Relaxed structures from a DFT study of Mg on Ag's site at the 1/2⟨110⟩ edge dislocation in Ag (Fm-3m)

They can include metastable forms and reference structures, such as a clean host or a free molecule. Learned potentials proposed many of the starting structures, and made any amorphous part.

The defect in the dipole's cell (Ag743Mg), relaxed in PBEsol with the first 504 atoms held:
744
Lattice="44.7243 0 0 0.0742 28.0606 2.4825 0 0 9.93" pbc="T T T"
Ag 2.851 1.278 0.74
Ag 17.828 1.309 0.727
Ag 5.831 1.37 0.713
Ag 8.823 1.406 0.7
Ag 11.834 1.407 0.698
Ag 14.84 1.382 0.706
Ag 21.371 8.113 0.733
Ag 35.686 0.871 0.828
Ag 38.652 0.923 0.821
Ag 41.619 1.02 0.801
Ag 44.594 1.149 0.772
Ag 20.813 1.187 0.76
Ag 2.205 8.219 0.763
Ag 18.615 8.267 0.823
Ag 4.942 8.344 0.886
Ag 15.89 8.344 0.969
Ag 7.666 8.354 1.034
Ag 10.408 8.318 1.119
Ag 13.159 8.323 1.093
Ag 7.291 3.689 1.427
Ag 10.323 3.689 1.405
Ag 13.361 3.683 1.412
Ag 16.388 3.652 1.448
Ag 22.384 3.413 1.539
Ag 1.283 3.509 1.516
Ag 19.396 3.549 1.497
Ag 4.277 3.631 1.471
Ag 34.165 10.188 1.512
Ag 36.99 10.206 1.524
Ag 39.812 10.262 1.542
Ag 28.304 3.215 1.581
Ag 31.247 3.175 1.585
Ag 34.188 3.17 1.587
Ag 37.128 3.201 1.586
Ag 25.353 3.294 1.567
Ag 40.073 3.27 1.574
Ag 43.03 3.377 1.551
Ag 42.62 10.367 1.566
Ag 0.684 10.513 1.605
Ag 20.121 10.562 1.635
Ag 39.712 17.345 1.584
Ag 3.462 10.659 1.667
Ag 6.243 10.733 1.748
Ag 17.342 10.686 1.708
Ag 42.49 17.479 1.653
Ag 0.55 17.631 1.697
Ag 3.353 17.748 1.724
Ag 6.171 17.817 1.743
Ag 14.646 17.824 1.748
Ag 9.02 10.729 1.817
Ag 11.79 10.718 1.832
Ag 14.562 10.723 1.789
Ag 8.997 17.844 1.758
Ag 11.822 17.844 1.761
Ag 8.808 5.973 2.09
Ag 11.844 5.965 2.076
Ag 14.892 5.957 2.115
Ag 17.975 5.896 2.209
Ag 5.738 5.956 2.161
Ag 41.464 5.625 2.344
Ag 23.972 5.651 2.331
Ag 44.409 5.737 2.311
Ag 21.005 5.773 2.288
Ag 2.676 5.865 2.253
Ag 29.819 5.511 2.363
Ag 32.726 5.492 2.366
Ag 35.631 5.503 2.367
Ag 38.542 5.545 2.361
Ag 26.904 5.562 2.354
Ag 38.371 12.588 2.378
Ag 41.173 12.672 2.41
Ag 43.964 12.809 2.443
Ag 7.437 27.154 2.445
Ag 10.408 27.176 2.444
Ag 13.383 27.163 2.445
Ag 2.026 12.96 2.481
Ag 4.818 13.067 2.527
Ag 40.976 19.775 2.482
Ag 40.269 26.726 2.541
Ag 43.249 26.849 2.509
Ag 1.503 26.981 2.479
Ag 4.472 27.089 2.455
Ag 16.354 27.112 2.452
Ag 7.614 13.105 2.576
Ag 10.404 13.104 2.605
Ag 13.193 13.098 2.594
Ag 15.985 13.076 2.55
Ag 43.745 19.926 2.555
Ag 1.839 20.052 2.575
Ag 4.688 20.14 2.578
Ag 7.549 20.188 2.581
Ag 10.413 20.203 2.584
Ag 13.275 20.193 2.583
Ag 37.287 26.649 2.564
Ag 1.36 1.215 3.238
Ag 4.34 1.331 3.207
Ag 19.32 1.252 3.226
Ag 7.325 1.394 3.187
Ag 10.328 1.41 3.181
Ag 13.339 1.399 3.183
Ag 16.335 1.353 3.197
Ag 31.307 7.837 3.17
Ag 34.17 7.833 3.171
Ag 25.595 7.933 3.179
Ag 28.447 7.867 3.174
Ag 37.033 7.854 3.174
Ag 39.893 7.911 3.177
Ag 22.768 8.042 3.195
Ag 42.737 8.008 3.181
Ag 0.821 8.142 3.21
Ag 39.749 14.986 3.238
Ag 34.2 0.86 3.31
Ag 37.169 0.891 3.308
Ag 40.134 0.966 3.295
Ag 43.105 1.082 3.269
Ag 19.987 8.192 3.252
Ag 3.578 8.291 3.299
Ag 42.539 15.107 3.282
Ag 0.601 15.26 3.319
Ag 17.251 8.322 3.375
Ag 6.304 8.363 3.445
Ag 3.395 15.386 3.351
Ag 6.198 15.457 3.383
Ag 9.004 15.478 3.409
Ag 11.808 15.476 3.415
Ag 14.612 15.46 3.395
Ag 0.195 22.325 3.434
Ag 3.134 22.431 3.405
Ag 6.052 22.502 3.391
Ag 8.961 22.537 3.387
Ag 11.866 22.54 3.388
Ag 14.774 22.515 3.392
Ag 14.527 8.338 3.522
Ag 41.941 22.197 3.485
Ag 9.034 8.334 3.572
Ag 11.785 8.315 3.603
Ag 38.895 22.092 3.571
Ag 5.781 3.67 3.93
Ag 8.806 3.692 3.894
Ag 11.843 3.686 3.887
Ag 14.876 3.675 3.91
Ag 23.871 3.349 4.037
Ag 41.549 3.32 4.047
Ag 44.516 3.442 4.017
Ag 20.892 3.481 4.002
Ag 2.778 3.575 3.977
Ag 17.894 3.609 3.955
Ag 35.578 10.193 3.999
Ag 38.402 10.228 4.015
Ag 41.218 10.309 4.035
Ag 26.83 3.249 4.058
Ag 29.776 3.19 4.066
Ag 32.718 3.168 4.068
Ag 35.658 3.181 4.069
Ag 38.599 3.23 4.064
Ag 44.016 10.436 4.065
Ag 2.073 10.59 4.115
Ag 41.101 17.405 4.104
Ag 18.733 10.634 4.151
Ag 4.852 10.708 4.189
Ag 15.952 10.715 4.233
Ag 43.88 17.557 4.16
Ag 1.949 17.695 4.195
Ag 4.76 17.789 4.216
Ag 7.584 17.835 4.234
Ag 10.41 17.846 4.244
Ag 13.234 17.837 4.239
Ag 43.327 24.556 4.23
Ag 1.575 24.684 4.197
Ag 4.529 24.784 4.176
Ag 7.472 24.844 4.168
Ag 16.298 24.805 4.175
Ag 10.412 24.866 4.168
Ag 13.353 24.854 4.169
Ag 7.633 10.738 4.27
Ag 10.406 10.721 4.314
Ag 13.175 10.72 4.3
Ag 40.337 24.427 4.273
Ag 16.433 5.937 4.64
Ag 7.278 5.972 4.6
Ag 10.327 5.968 4.559
Ag 13.363 5.963 4.571
Ag 19.499 5.839 4.736
Ag 4.199 5.92 4.693
Ag 28.363 5.532 4.842
Ag 31.273 5.498 4.847
Ag 34.178 5.494 4.849
Ag 37.086 5.52 4.848
Ag 25.441 5.602 4.827
Ag 40.001 5.581 4.837
Ag 22.495 5.708 4.795
Ag 42.932 5.678 4.812
Ag 1.173 5.801 4.769
Ag 36.968 12.568 4.845
Ag 39.773 12.623 4.877
Ag 42.57 12.736 4.909
Ag 0.633 12.886 4.944
Ag 39.609 19.711 4.902
Ag 2.988 27.04 4.948
Ag 5.954 27.127 4.931
Ag 14.869 27.143 4.93
Ag 17.839 27.069 4.942
Ag 8.922 27.17 4.926
Ag 11.896 27.174 4.927
Ag 3.421 13.022 4.986
Ag 17.383 13.045 5.007
Ag 6.216 13.094 5.035
Ag 42.354 19.851 5.01
Ag 38.779 26.68 5.037
Ag 41.759 26.784 5.008
Ag 44.739 26.916 4.976
Ag 9.01 13.107 5.078
Ag 11.798 13.101 5.087
Ag 14.588 13.092 5.058
Ag 0.425 19.994 5.052
Ag 3.261 20.101 5.06
Ag 6.118 20.168 5.062
Ag 8.981 20.199 5.065
Ag 11.844 20.201 5.067
Ag 14.705 20.178 5.064
Ag 44.594 1.149 5.736
Ag 20.813 1.187 5.725
Ag 2.851 1.278 5.705
Ag 17.828 1.309 5.692
Ag 5.831 1.37 5.678
Ag 8.823 1.406 5.665
Ag 11.834 1.407 5.663
Ag 14.84 1.382 5.671
Ag 29.877 7.848 5.654
Ag 32.739 7.832 5.652
Ag 35.602 7.84 5.655
Ag 27.019 7.895 5.659
Ag 38.464 7.878 5.658
Ag 24.177 7.982 5.667
Ag 41.318 7.954 5.66
Ag 21.371 8.113 5.698
Ag 44.147 8.07 5.673
Ag 2.206 8.219 5.728
Ag 38.352 14.95 5.695
Ag 41.145 15.039 5.744
Ag 35.686 0.87 5.793
Ag 38.651 0.923 5.786
Ag 41.619 1.02 5.766
Ag 18.615 8.267 5.788
Ag 43.932 15.184 5.784
Ag 1.997 15.329 5.818
Ag 4.796 15.429 5.849
Ag 4.942 8.344 5.851
Ag 15.89 8.344 5.934
Ag 16.013 15.44 5.86
Ag 7.601 15.472 5.88
Ag 10.407 15.479 5.898
Ag 13.21 15.471 5.89
Ag 43.437 22.262 5.939
Ag 1.668 22.382 5.9
Ag 4.594 22.471 5.879
Ag 7.507 22.523 5.871
Ag 10.414 22.542 5.87
Ag 13.32 22.531 5.872
Ag 7.666 8.354 5.999
Ag 40.428 22.137 6.005
Ag 10.408 8.318 6.084
Ag 13.159 8.323 6.058
Ag 4.277 3.631 6.436
Ag 7.291 3.689 6.392
Ag 10.324 3.689 6.37
Ag 13.361 3.683 6.378
Ag 16.388 3.652 6.413
Ag 28.304 3.215 6.546
Ag 25.353 3.294 6.532
Ag 40.073 3.27 6.54
Ag 22.384 3.413 6.504
Ag 43.03 3.377 6.516
Ag 1.283 3.509 6.481
Ag 19.396 3.549 6.462
Ag 34.165 10.188 6.477
Ag 36.99 10.206 6.489
Ag 39.812 10.262 6.507
Ag 42.62 10.367 6.531
Ag 39.712 17.345 6.549
Ag 31.247 3.175 6.55
Ag 34.188 3.17 6.552
Ag 37.128 3.201 6.55
Ag 0.684 10.512 6.57
Ag 20.121 10.562 6.6
Ag 3.462 10.659 6.632
Ag 42.49 17.479 6.618
Ag 8.942 24.859 6.65
Ag 6.243 10.733 6.713
Ag 17.343 10.687 6.673
Ag 0.55 17.631 6.662
Ag 3.353 17.748 6.689
Ag 6.171 17.817 6.708
Ag 8.997 17.844 6.723
Ag 11.822 17.844 6.725
Ag 14.646 17.824 6.713
Ag 41.834 24.489 6.733
Ag 0.092 24.622 6.695
Ag 3.054 24.738 6.667
Ag 6.001 24.819 6.653
Ag 14.825 24.834 6.654
Ag 11.883 24.864 6.651
Ag 9.02 10.73 6.781
Ag 11.79 10.718 6.797
Ag 14.563 10.723 6.754
Ag 38.835 24.379 6.779
Ag 11.843 5.965 7.041
Ag 5.738 5.956 7.126
Ag 8.807 5.973 7.055
Ag 14.893 5.957 7.08
Ag 2.676 5.865 7.218
Ag 17.974 5.896 7.174
Ag 29.819 5.511 7.328
Ag 32.726 5.492 7.331
Ag 35.631 5.503 7.332
Ag 38.542 5.546 7.326
Ag 26.904 5.562 7.319
Ag 41.464 5.625 7.309
Ag 23.972 5.651 7.296
Ag 44.409 5.737 7.276
Ag 21.005 5.773 7.252
Ag 38.371 12.589 7.343
Ag 41.173 12.673 7.375
Ag 43.964 12.809 7.408
Ag 2.026 12.96 7.446
Ag 40.976 19.775 7.447
Ag 1.503 26.981 7.444
Ag 4.472 27.089 7.42
Ag 16.354 27.112 7.416
Ag 7.437 27.154 7.41
Ag 10.408 27.176 7.409
Ag 13.383 27.163 7.411
Ag 4.818 13.067 7.492
Ag 7.614 13.105 7.541
Ag 15.985 13.076 7.515
Ag 43.745 19.926 7.52
Ag 1.839 20.052 7.54
Ag 4.688 20.14 7.543
Ag 7.549 20.188 7.546
Ag 10.413 20.203 7.549
Ag 13.275 20.193 7.548
Ag 37.287 26.649 7.529
Ag 40.269 26.726 7.506
Ag 43.249 26.849 7.474
Ag 10.404 13.104 7.57
Ag 13.192 13.098 7.559
Ag 10.327 1.41 8.146
Ag 13.339 1.398 8.148
Ag 31.307 7.837 8.135
Ag 34.17 7.833 8.136
Ag 25.595 7.933 8.144
Ag 28.447 7.867 8.139
Ag 37.033 7.854 8.139
Ag 39.893 7.911 8.141
Ag 42.737 8.008 8.146
Ag 43.105 1.082 8.234
Ag 1.36 1.215 8.203
Ag 4.34 1.331 8.172
Ag 19.32 1.252 8.191
Ag 7.325 1.394 8.152
Ag 16.335 1.353 8.162
Ag 22.768 8.043 8.16
Ag 0.821 8.142 8.175
Ag 19.987 8.192 8.217
Ag 39.749 14.986 8.203
Ag 42.539 15.107 8.247
Ag 34.2 0.86 8.275
Ag 37.169 0.891 8.273
Ag 40.134 0.966 8.26
Ag 3.578 8.291 8.264
Ag 17.251 8.322 8.34
Ag 0.601 15.26 8.284
Ag 3.395 15.386 8.316
Ag 6.198 15.457 8.348
Ag 6.304 8.363 8.41
Ag 9.004 15.478 8.374
Ag 11.808 15.476 8.38
Ag 14.612 15.46 8.36
Ag 41.941 22.198 8.45
Ag 0.196 22.325 8.399
Ag 3.134 22.43 8.37
Ag 6.052 22.502 8.356
Ag 8.961 22.537 8.352
Ag 11.866 22.54 8.353
Ag 14.774 22.515 8.357
Ag 9.034 8.333 8.537
Ag 14.527 8.338 8.487
Ag 38.895 22.092 8.536
Ag 11.785 8.315 8.568
Ag 2.778 3.575 8.942
Ag 17.894 3.609 8.92
Ag 5.782 3.67 8.895
Ag 8.805 3.692 8.86
Ag 11.843 3.686 8.852
Ag 14.877 3.675 8.874
Ag 26.83 3.249 9.023
Ag 29.776 3.19 9.031
Ag 32.718 3.168 9.033
Ag 35.658 3.181 9.034
Ag 38.599 3.23 9.029
Ag 23.871 3.349 9.002
Ag 41.55 3.319 9.012
Ag 44.516 3.442 8.982
Ag 20.893 3.481 8.967
Ag 35.578 10.193 8.964
Ag 38.402 10.228 8.98
Ag 41.218 10.309 9
Ag 44.016 10.436 9.03
Ag 2.073 10.59 9.08
Ag 18.732 10.634 9.116
Ag 41.101 17.405 9.068
Ag 43.88 17.557 9.124
Ag 4.529 24.783 9.141
Ag 7.472 24.844 9.133
Ag 16.298 24.805 9.14
Ag 10.413 24.866 9.133
Ag 13.353 24.854 9.134
Ag 4.852 10.708 9.154
Ag 7.633 10.737 9.235
Ag 15.952 10.715 9.198
Ag 1.949 17.695 9.159
Ag 4.761 17.789 9.18
Ag 7.584 17.835 9.198
Ag 10.41 17.847 9.208
Ag 13.234 17.837 9.203
Ag 40.337 24.427 9.238
Ag 43.327 24.556 9.195
Ag 1.575 24.684 9.162
Ag 10.405 10.721 9.279
Ag 13.175 10.721 9.265
Ag 10.328 5.968 9.524
Ag 13.363 5.963 9.535
Ag 16.434 5.937 9.606
Ag 7.278 5.973 9.566
Ag 1.173 5.801 9.734
Ag 19.5 5.839 9.701
Ag 4.199 5.92 9.658
Ag 28.363 5.532 9.807
Ag 31.273 5.498 9.812
Ag 34.178 5.494 9.814
Ag 37.086 5.52 9.813
Ag 25.441 5.602 9.792
Ag 40.001 5.581 9.802
Ag 22.495 5.708 9.76
Ag 42.932 5.678 9.777
Ag 36.968 12.568 9.81
Ag 39.773 12.623 9.842
Ag 42.57 12.736 9.874
Ag 0.633 12.886 9.909
Ag 39.609 19.711 9.866
Ag 44.739 26.916 9.94
Ag 2.988 27.04 9.912
Ag 5.954 27.127 9.895
Ag 14.869 27.143 9.894
Ag 17.839 27.069 9.906
Ag 8.921 27.17 9.89
Ag 11.896 27.174 9.892
Ag 3.421 13.022 9.951
Ag 17.383 13.045 9.972
Ag 6.216 13.094 10
Ag 9.01 13.106 10.043
Ag 14.588 13.092 10.023
Ag 42.354 19.851 9.974
Ag 0.425 19.994 10.016
Ag 3.261 20.101 10.024
Ag 6.118 20.168 10.026
Ag 8.981 20.199 10.029
Ag 11.844 20.201 10.031
Ag 14.705 20.178 10.028
Ag 38.779 26.68 10.001
Ag 41.759 26.784 9.972
Ag 11.798 13.101 10.052
Ag 29.877 7.848 10.619
Ag 32.739 7.832 10.617
Ag 35.602 7.84 10.62
Ag 27.019 7.895 10.624
Ag 38.464 7.878 10.623
Ag 24.177 7.982 10.632
Ag 41.318 7.954 10.625
Ag 44.147 8.07 10.638
Ag 38.352 14.95 10.66
Ag 41.145 15.039 10.708
Ag 43.932 15.184 10.748
Ag 1.997 15.329 10.782
Ag 4.796 15.429 10.813
Ag 16.014 15.439 10.824
Ag 7.601 15.472 10.844
Ag 4.595 22.471 10.843
Ag 7.507 22.523 10.835
Ag 10.414 22.542 10.834
Ag 13.32 22.531 10.836
Ag 10.406 15.479 10.862
Ag 13.21 15.471 10.854
Ag 43.437 22.262 10.903
Ag 1.668 22.382 10.864
Ag 40.428 22.137 10.969
Ag 3.054 24.739 11.631
Ag 6.002 24.819 11.617
Ag 14.825 24.834 11.618
Ag 8.943 24.859 11.614
Ag 11.883 24.864 11.615
Ag 38.835 24.379 11.743
Ag 41.834 24.489 11.697
Ag 0.092 24.622 11.659
Ag 26.768 0.944 0.816
Ag 29.739 0.882 0.826
Ag 32.714 0.859 0.827
Ag 23.795 1.052 0.793
Ag 28.517 10.221 1.528
Ag 31.34 10.193 1.513
Ag 25.702 10.288 1.553
Ag 22.903 10.406 1.585
Ag 25.831 17.378 1.584
Ag 23.052 17.513 1.65
Ag 20.267 17.664 1.695
Ag 17.463 17.768 1.724
Ag 32.775 19.719 2.147
Ag 30.013 19.704 2.196
Ag 35.522 19.69 2.205
Ag 32.761 12.557 2.338
Ag 35.565 12.558 2.349
Mg 27.293 19.712 2.337
Ag 38.247 19.675 2.345
Ag 27.155 12.609 2.386
Ag 29.958 12.569 2.353
Ag 24.357 12.706 2.421
Ag 21.567 12.852 2.457
Ag 18.779 12.995 2.499
Ag 24.573 19.803 2.475
Ag 21.793 19.959 2.55
Ag 25.292 26.754 2.535
Ag 22.308 26.883 2.502
Ag 19.327 27.014 2.471
Ag 18.979 20.08 2.572
Ag 16.133 20.156 2.579
Ag 31.28 26.632 2.573
Ag 34.291 26.625 2.573
Ag 28.279 26.669 2.561
Ag 28.582 14.949 3.191
Ag 31.372 14.936 3.153
Ag 34.161 14.929 3.152
Ag 36.953 14.932 3.187
Ag 25.788 15.013 3.242
Ag 28.253 0.907 3.304
Ag 31.226 0.866 3.309
Ag 25.283 0.993 3.289
Ag 22.304 1.119 3.26
Ag 22.999 15.144 3.286
Ag 20.211 15.296 3.323
Ag 17.415 15.406 3.359
Ag 20.633 22.358 3.432
Ag 17.693 22.456 3.404
Ag 23.614 22.228 3.484
Ag 26.668 22.119 3.582
Ag 29.729 22.071 3.649
Ag 32.778 22.068 3.678
Ag 35.82 22.06 3.653
Ag 29.997 17.317 3.947
Ag 32.77 17.316 3.919
Ag 35.542 17.299 3.949
Ag 27.108 10.248 4.023
Ag 29.928 10.204 4.002
Ag 32.752 10.189 3.993
Ag 24.301 10.341 4.05
Ag 27.221 17.33 4.026
Ag 38.321 17.309 4.024
Ag 21.511 10.482 4.09
Ag 24.443 17.437 4.102
Ag 21.662 17.593 4.157
Ag 18.867 17.723 4.193
Ag 16.056 17.801 4.219
Ag 22.228 24.589 4.224
Ag 19.254 24.715 4.192
Ag 31.262 24.348 4.345
Ag 34.301 24.343 4.347
Ag 28.236 24.374 4.319
Ag 37.329 24.351 4.318
Ag 25.216 24.46 4.271
Ag 31.395 19.718 4.638
Ag 34.148 19.709 4.645
Ag 28.654 19.689 4.743
Ag 31.359 12.561 4.824
Ag 34.163 12.555 4.823
Ag 36.885 19.672 4.752
Ag 28.556 12.584 4.85
Ag 25.755 12.651 4.886
Ag 22.961 12.775 4.921
Ag 25.932 19.74 4.895
Ag 20.174 12.929 4.96
Ag 23.186 19.884 5.002
Ag 20.394 20.025 5.048
Ag 26.783 26.703 5.032
Ag 23.797 26.818 5.003
Ag 20.816 26.952 4.968
Ag 17.56 20.123 5.059
Ag 29.778 26.644 5.051
Ag 32.784 26.625 5.056
Ag 35.792 26.631 5.053
Ag 32.767 14.932 5.629
Ag 35.557 14.927 5.648
Ag 29.978 14.94 5.65
Ag 27.184 14.968 5.703
Ag 24.392 15.071 5.748
Ag 26.769 0.944 5.782
Ag 29.739 0.881 5.79
Ag 32.714 0.859 5.792
Ag 23.795 1.052 5.759
Ag 21.605 15.223 5.787
Ag 18.814 15.359 5.823
Ag 22.116 22.296 5.938
Ag 19.159 22.411 5.898
Ag 16.232 22.49 5.879
Ag 25.126 22.168 6.008
Ag 28.21 22.086 6.105
Ag 37.354 22.066 6.1
Ag 31.263 22.07 6.152
Ag 34.296 22.063 6.154
Ag 31.385 17.316 6.408
Ag 34.155 17.309 6.408
Ag 28.517 10.221 6.493
Ag 31.34 10.193 6.478
Ag 25.702 10.288 6.518
Ag 28.611 17.313 6.468
Ag 36.931 17.296 6.466
Ag 22.903 10.406 6.55
Ag 25.831 17.372 6.55
Ag 23.053 17.514 6.615
Ag 20.267 17.664 6.659
Ag 17.463 17.769 6.69
Ag 23.722 24.52 6.73
Ag 20.738 24.656 6.689
Ag 17.774 24.765 6.664
Ag 32.782 24.346 6.832
Ag 35.816 24.341 6.819
Ag 26.724 24.401 6.775
Ag 29.749 24.356 6.818
Ag 32.771 19.719 7.111
Ag 30.026 19.703 7.166
Ag 35.52 19.69 7.17
Ag 29.958 12.569 7.317
Ag 32.761 12.556 7.302
Ag 35.566 12.558 7.314
Ag 27.295 19.698 7.301
Ag 38.246 19.675 7.31
Ag 27.155 12.608 7.352
Ag 24.357 12.705 7.386
Ag 21.567 12.852 7.422
Ag 24.561 19.804 7.439
Ag 19.327 27.015 7.436
Ag 18.779 12.996 7.464
Ag 21.798 19.96 7.515
Ag 18.981 20.08 7.537
Ag 16.134 20.156 7.544
Ag 31.279 26.632 7.537
Ag 34.29 26.625 7.538
Ag 28.277 26.667 7.524
Ag 25.292 26.753 7.501
Ag 22.307 26.883 7.467
Ag 31.373 14.934 8.117
Ag 34.161 14.928 8.116
Ag 22.305 1.117 8.225
Ag 28.582 14.949 8.157
Ag 36.954 14.932 8.152
Ag 25.787 15.013 8.209
Ag 28.253 0.908 8.269
Ag 31.225 0.866 8.274
Ag 25.283 0.993 8.254
Ag 22.998 15.143 8.251
Ag 20.21 15.296 8.288
Ag 17.414 15.406 8.324
Ag 20.633 22.358 8.398
Ag 17.693 22.455 8.369
Ag 26.666 22.114 8.538
Ag 23.617 22.228 8.453
Ag 29.745 22.075 8.617
Ag 32.781 22.068 8.642
Ag 35.819 22.059 8.618
Ag 30.001 17.312 8.914
Ag 32.772 17.315 8.883
Ag 35.542 17.3 8.913
Ag 27.108 10.248 8.988
Ag 29.928 10.204 8.967
Ag 32.752 10.188 8.957
Ag 24.301 10.34 9.015
Ag 27.221 17.332 8.993
Ag 38.321 17.309 8.989
Ag 21.51 10.481 9.054
Ag 24.439 17.433 9.067
Ag 21.66 17.592 9.122
Ag 18.867 17.723 9.158
Ag 16.055 17.801 9.184
Ag 25.224 24.453 9.236
Ag 22.229 24.588 9.19
Ag 19.254 24.715 9.158
Ag 34.3 24.343 9.312
Ag 28.234 24.374 9.277
Ag 31.264 24.351 9.312
Ag 37.329 24.351 9.283
Ag 31.395 19.716 9.61
Ag 34.148 19.71 9.609
Ag 28.656 19.693 9.708
Ag 36.885 19.672 9.717
Ag 28.556 12.584 9.816
Ag 31.36 12.558 9.789
Ag 34.163 12.555 9.788
Ag 25.755 12.651 9.851
Ag 22.96 12.772 9.886
Ag 20.174 12.929 9.925
Ag 25.931 19.733 9.862
Ag 20.816 26.952 9.933
Ag 23.187 19.882 9.971
Ag 20.395 20.025 10.012
Ag 17.56 20.123 10.024
Ag 29.775 26.644 10.015
Ag 32.785 26.626 10.021
Ag 35.791 26.631 10.017
Ag 26.784 26.703 9.998
Ag 23.8 26.814 9.966
Ag 29.981 14.934 10.615
Ag 32.768 14.931 10.594
Ag 35.557 14.927 10.613
Ag 27.184 14.973 10.666
Ag 24.39 15.067 10.712
Ag 21.605 15.222 10.752
Ag 18.814 15.359 10.788
Ag 16.232 22.489 10.844
Ag 22.119 22.295 10.902
Ag 19.159 22.411 10.863
Ag 25.146 22.163 10.979
Ag 28.217 22.09 11.063
Ag 31.268 22.071 11.12
Ag 34.296 22.063 11.12
Ag 37.353 22.066 11.065
Ag 28.611 17.316 11.431
Ag 31.387 17.316 11.372
Ag 34.156 17.309 11.375
Ag 36.931 17.296 11.43
Ag 17.774 24.765 11.629
Ag 26.731 24.404 11.745
Ag 23.725 24.518 11.692
Ag 20.739 24.655 11.654
Ag 32.783 24.348 11.799
Ag 35.817 24.342 11.783
Ag 29.75 24.359 11.783
